Calculations on the (100) facet of tetragonal La2NiS4 in I4/mmm (9.4 Å thick film) with GGA-PBE yield a D(E) averaged from about 0.2 eV below to about 0.2 eV above E_F of 0.473 states/eV per atom and a largest on-site spin moment of 0.981 Bohr magnetons.